Al3Sc5N8 in No. 187, Al_Sc (q = 0) (site 3 of 3), 48-atom simulation cell | r2SCAN | mean outward shift of the defect site's first shell of neighbours: -0.121 Å | largest shift of a host atom: 0.133 Å
TiSiC2 in No. 156, N_C (site 6 of 6), site fraction 1/24 | r2SCAN | computed widest gap near the Fermi level: 1.425 eV | computed gap between filled and empty levels: 0.000 eV